First-principles data

monoclinic TaW7 (C2/m, monoclinic), under uniaxial strain of +1.6% in the [100] direction
functional: DFT-r2SCAN
unit-cell edge length a: 5.598 Å
lattice parameter b: 8.962 Å
cell parameter along the c axis: 5.254 Å
density ρ: 18.79 g/cm³
mean nearest-neighbour (NN) spacing: 2.742 Å
shortest W–X distance (X in the first shell): 2.738 Å

monoclinic V2Ti3Si4 (P21/c, monoclinic), +1.5% equibiaxial strain in (001)
functional: DFT-PBEsol
electronic density of states near the Fermi level (within about 0.4 eV): 0.559 states/eV per atom
elastic strain energy: 7.063 meV/atom
avg. in-plane stress (+ = tension): 5.198 GPa